First-principles data

1. monoclinic zirconia in P2₁/c, No. 14, Tc_Zr center, total magnetic moment 1 μB for q = -2 and 2 μB for q = -3: HISS (remark: the spin is unsure; a lower electronic state was found; one charge is never the lowest (negative U); one vibration describes it poorly; the carrier changes its orbital on the way; such barriers missed their lab check, and real ones can be far lower) ΔEb for electron capture, q = -2 (classical, from potential energy curves along the configuration coordinate) 0.95 eV, Marcus activation energy for electron capture by the defect in charge state -2 0.38 eV
2. α-quartz silica, C_O–Kᵢ center, overall spin moment 2 μB when the defect charge is +1, 1 μB when it is 0, metastable arrangement when it is 0: hybrid DFT (HSE06) (remark: the carrier changes its orbital on the way; from an extrapolated curve; such barriers missed their lab check, and real ones can be far lower) ΔEb for electron capture, q = +1 (classical, from potential energy curves along the configuration coordinate) 1.27 eV